Calculated properties

Calculations on an O atom (neighbours Zn at 2.10 Å (which has 4 O), In at 2.11 Å (4 O), In at 2.11 Å (6 O), In at 2.32 Å (6 O); 2.59 Å from the defect) at interstitial H (charge -1; as H on metal; nearest metals Zn at 1.9 Å, In at 2.0 Å, Zn at 2.1 Å, Zn at 2.8 Å and In at 3.3 Å) in a-In-Zn-O (cation ratio In:Zn = 2:1) with DFT-r2SCAN (remark: such values missed their lab check; a learned potential made the glass; usually not the lowest form at this charge) yield a quadrupole coupling C_Q of ¹⁷O of 2.45 MHz and a field-gradient asymmetry η of 0.60.
With DFT-r2SCAN, we obtain for an O atom (bonded to 3 In and 1 Ga; 3.69 Å from the defect) at interstitial H (charge -1; as H on metal; nearest metals In at 1.7 Å, In at 2.3 Å, Ga at 3.0 Å, In at 3.1 Å and Ga at 3.1 Å) in amorphous In-Ga oxide (In:Ga = 1:2) (remark: such values missed their lab check; a learned potential made the glass; usually not the lowest form at this charge) a quadrupole coupling C_Q of ¹⁷O of -2.49 MHz and a field-gradient asymmetry η of 0.61.
With HSE06 on r2SCAN geometries, we obtain for an O atom (bonded to 2 In and 1 Ga; 2.89 Å from the defect) at an O vacancy holding one H (charge -1; as H on metal; the missing O was bonded to 1 In and 2 Ga; nearest metals Ga at 1.8 Å, In at 2.4 Å, Ga at 2.8 Å, In at 3.4 Å and Ga at 3.5 Å) in amorphous indium gallium zinc oxide with an atomic ratio of In:Ga:Zn = 3:2:1 (remark: such values missed their lab check; a learned potential made the glass; it may ionize in a larger cell; metals trap two of the electrons, and in HSE06 such forms are almost never as stable as charge +1) a quadrupole coupling C_Q of ¹⁷O of 6.02 MHz.
With DFT-r2SCAN, we obtain for an O atom (bonded to 2 In and 2 Ga; 3.71 Å from the defect) at interstitial H (charge -1; as H on metal; nearest metals In at 1.8 Å, In at 3.0 Å, Ga at 3.1 Å, Ga at 3.2 Å and Ga at 3.2 Å) in amorphous In-Ga-Zn oxide (In:Ga:Zn = 1:4:1) (remark: such values missed their lab check; a learned potential made the glass; usually not the lowest form at this charge; includes a lasting rearrangement of the glass) a quadrupole coupling C_Q of ¹⁷O of 3.16 MHz and a field-gradient asymmetry η of 0.27.
Calculations on an O atom (bonded to 1 In and 2 Ga at 1.83 to 2.00 Å) in amorphous indium gallium zinc oxide with an atomic ratio of In:Ga:Zn = 2:3:1 (non-defective cell, melt-quench realization 4) with LAK on r2SCAN geometries (remark: such values missed their lab check; a learned potential made the glass) yield a quadrupole coupling C_Q of ¹⁷O of 5.62 MHz.
With HSE06 on r2SCAN geometries, we obtain for an O atom (bonded to 3 In; 2.96 Å from the defect) at interstitial H (charge -1; as H on metal; nearest metals In at 1.8 Å, In at 2.1 Å, In at 2.8 Å, In at 3.1 Å and In at 3.2 Å) in a-In-Zn-O (cation ratio In:Zn = 5:1) (remark: such values missed their lab check; a learned potential made the glass; usually not the lowest form at this charge) a quadrupole coupling C_Q of ¹⁷O of 5.41 MHz.
Calculations on an O atom (bonded to 4 Zn; 2.60 Å from the defect) at interstitial H (charge -1; as a hydroxyl; nearest metals Zn at 2.4 Å, Zn at 2.4 Å, Zn at 2.5 Å, Zn at 2.6 Å and Zn at 2.6 Å) in a-In-Zn-O (cation ratio In:Zn = 1:5) with LAK on r2SCAN geometries (remark: such values missed their lab check; a learned potential made the glass; it may ionize in a larger cell; metals trap two of the electrons, and in HSE06 such forms are almost never as stable as charge +1; includes a lasting rearrangement of the glass) yield a quadrupole coupling C_Q of ¹⁷O of 2.44 MHz.
Calculations on an O atom (bonded to 1 In and 3 Zn; 3.98 Å from the defect) at interstitial H (charge +1; as a hydroxyl; nearest metals Zn at 2.3 Å, Zn at 2.4 Å, Zn at 2.5 Å, In at 2.6 Å and Zn at 2.7 Å) in a-In-Zn-O (cation ratio In:Zn = 1:2) with HSE06 on r2SCAN geometries (remark: such values missed their lab check; a learned potential made the glass; includes a lasting rearrangement of the glass) yield a quadrupole coupling C_Q of ¹⁷O of -1.69 MHz.
With DFT-r2SCAN, we obtain for an O atom (bonded to 3 Ga; 3.22 Å from the defect) at interstitial H (charge -1; as H on metal; nearest metals Ga at 1.6 Å, Ga at 2.0 Å, Ga at 2.7 Å, Ga at 2.9 Å and Ga at 2.9 Å) in am-Ga2O3 (remark: such values missed their lab check; a learned potential made the glass; usually not the lowest form at this charge) a quadrupole coupling C_Q of ¹⁷O of 6.34 MHz and a field-gradient asymmetry η of 0.54.
With HSE06 on r2SCAN geometries, we obtain for an O atom (bonded to 2 In and 2 Ga; 3.06 Å from the defect) at interstitial H (charge +1; as a hydroxyl; nearest metals Ga at 2.5 Å, Ga at 2.5 Å, Zn at 2.9 Å, In at 3.0 Å and In at 3.9 Å) in amorphous indium gallium zinc oxide with an atomic ratio of In:Ga:Zn = 1:2:1 (remark: such values missed their lab check; a learned potential made the glass) a quadrupole coupling C_Q of ¹⁷O of -3.02 MHz.
With r2SCAN with semicore states, we obtain for an O atom (bonded to 3 Ga at 1.84 to 1.97 Å) in a-Ga-Zn-O (cation ratio Ga:Zn = 5:1) (non-defective cell, melt-quench realization 7) (remark: such values missed their lab check; a learned potential made the glass) a quadrupole coupling C_Q of ¹⁷O of 5.99 MHz.
Calculations on an O atom (bonded to 2 Ga and 1 Zn; 2.82 Å from the defect) at an O vacancy holding one H (charge +1; as H on metal; the missing O was bonded to 3 Ga; nearest metals Ga at 1.6 Å, Ga at 2.7 Å, Ga at 3.2 Å, Ga at 3.4 Å and Zn at 3.4 Å) in amorphous Ga-Zn oxide (Ga:Zn = 2:1) with DFT-r2SCAN (remark: such values missed their lab check; a learned potential made the glass) yield a quadrupole coupling C_Q of ¹⁷O of 4.95 MHz and a field-gradient asymmetry η of 0.76.
With DFT-r2SCAN, we obtain for an O atom (bonded to 1 In, 1 Ga and 2 Zn; 2.99 Å from the defect) at an O vacancy holding two H (charge 0; as two H on metals; the missing O was bonded to 2 In and 1 Zn; nearest metals Zn at 2.0 Å, In at 2.1 Å, Zn at 2.9 Å, In at 3.1 Å and Zn at 3.4 Å) in amorphous In-Ga-Zn oxide (In:Ga:Zn = 2:1:2) (remark: such values missed their lab check; a learned potential made the glass; includes a lasting rearrangement of the glass) a quadrupole coupling C_Q of ¹⁷O of -1.22 MHz and a field-gradient asymmetry η of 0.65.
With HSE06 on r2SCAN geometries, we obtain for an O atom (bonded to 3 Ga; 2.78 Å from the defect) at an O vacancy (charge +2; the missing O was bonded to 3 Ga; nearest metals Ga at 1.4 Å, Ga at 2.2 Å, Ga at 2.4 Å, Ga at 3.4 Å and Ga at 3.5 Å) in amorphous In-Ga oxide (In:Ga = 1:5) (remark: such values missed their lab check; a learned potential made the glass; the structure isn't a minimum in HSE06; includes a lasting rearrangement of the glass) a quadrupole coupling C_Q of ¹⁷O of 5.91 MHz.
With HSE06 on r2SCAN geometries, we obtain for an O atom (bonded to 1 Ga and 3 Zn; 3.30 Å from the defect) at an O vacancy (charge 0; the missing O was bonded to 4 Zn; nearest metals Zn at 1.6 Å, Zn at 1.7 Å, Zn at 1.7 Å, Zn at 2.0 Å and Zn at 3.1 Å) in a-Ga-Zn-O (cation ratio Ga:Zn = 1:5) (remark: such values missed their lab check; a learned potential made the glass) a quadrupole coupling C_Q of ¹⁷O of 4.03 MHz.
With r2SCAN with semicore states, we obtain for an O atom (bonded to 2 In and 1 Ga at 1.83 to 2.20 Å) in amorphous In-Ga-Zn oxide (In:Ga:Zn = 3:1:1) (defect-free, quenched sample 7) (remark: such values missed their lab check; a learned potential made the glass) a quadrupole coupling C_Q of ¹⁷O of 5.34 MHz.
Calculations on an O atom (bonded to 3 In and 1 Zn; 2.93 Å from the defect) at an O vacancy (charge +2; the missing O was bonded to 2 In and 2 Zn; nearest metals Zn at 2.1 Å, In at 2.3 Å, Zn at 2.5 Å, In at 3.0 Å and In at 3.6 Å) in a-In-Zn-O (cation ratio In:Zn = 1:1) with LAK on r2SCAN geometries (remark: such values missed their lab check; a learned potential made the glass; includes a lasting rearrangement of the glass) yield a quadrupole coupling C_Q of ¹⁷O of -3.10 MHz.
Calculations on an O atom (bonded to 1 In and 3 Zn at 2.00 to 2.06 Å) in a-In-Zn-O (cation ratio In:Zn = 1:3) (non-defective cell, melt-quench realization 7) with r2SCAN with semicore states (remark: such values missed their lab check; a learned potential made the glass) yield a quadrupole coupling C_Q of ¹⁷O of 2.58 MHz.
With DFT-r2SCAN, we obtain for an O atom (bonded to 1 Ga and 3 Zn; 3.40 Å from the defect) at an O vacancy holding one H (charge -1; as H on metal; the missing O was bonded to 1 Ga and 2 Zn; nearest metals Ga at 1.8 Å, Zn at 1.9 Å, Zn at 2.5 Å, Ga at 2.9 Å and Zn at 3.4 Å) in amorphous indium gallium zinc oxide with an atomic ratio of In:Ga:Zn = 1:3:6 (remark: such values missed their lab check; a learned potential made the glass; it may ionize in a larger cell; metals trap two of the electrons, and in HSE06 such forms are almost never as stable as charge +1) a quadrupole coupling C_Q of ¹⁷O of 5.56 MHz and a field-gradient asymmetry η of 0.56.
With HSE06 on r2SCAN geometries, we obtain for an O atom (bonded to 2 In and 1 Zn; 2.93 Å from the defect) at interstitial H (charge -1; as H on metal; nearest metals Zn at 1.6 Å, In at 1.9 Å, Zn at 2.5 Å, Ga at 3.5 Å and Ga at 3.5 Å) in am-InGaZnO4 (remark: such values missed their lab check; a learned potential made the glass; usually not the lowest form at this charge) a quadrupole coupling C_Q of ¹⁷O of 5.36 MHz.
With HSE06 on r2SCAN geometries, we obtain for an O atom (bonded to 2 Ga and 1 Zn; 3.18 Å from the defect) at an O vacancy holding one H (charge +1; as H on metal; the missing O was bonded to 1 Ga and 2 Zn; nearest metals Zn at 2.0 Å, Ga at 2.1 Å, Zn at 2.3 Å, Ga at 2.9 Å and Ga at 3.2 Å) in a-Ga-Zn-O (cation ratio Ga:Zn = 1:1) (remark: such values missed their lab check; a learned potential made the glass) a quadrupole coupling C_Q of ¹⁷O of -3.76 MHz.